Computed values

r²SCAN run on niobium monophosphide (#109), freestanding 0.67 nm thick membrane with (100) surface orientation, made, 4 atomic layers, with 2.6 O atoms/nm² adsorbed in an ordered layer on the top face (remark: magnetic here, unlike the bulk, perhaps spuriously) finished: z(O) − z(highest film atom) = 0.86 Å, shortest O–Nb adsorbate–substrate distance = 2.08 Å